formula  system  theory  remark  log10 uptake rate on Cu(111) minus log10 uptake rate on SiO2 at 250 °C  log10 uptake rate on Cu(111) minus log10 uptake rate on SiO2 at 350 °C
clean Cu(111) compared with amorphous SiO2 with an OH density of 4.1 nm⁻²  initial uptake of Hf(NO3)4 after the inhibitor acetylacetone (enol) (100 Pa; a full layer wherever it stays), 10 Pa precursor partial pressure  transition-state theory on optB88-vdW//r²SCAN+rVV10 (no better than guessing on published processes)  r2SCAN+rVV10 missed its lab check on sticking probabilities; first steps on ideal surfaces, not a film's selectivity; one patch of a glass that a learned potential made; the slab has a lower form; this approach missed its lab check on selectivity; uptake on Cu(111) may be too high  2.4  3.0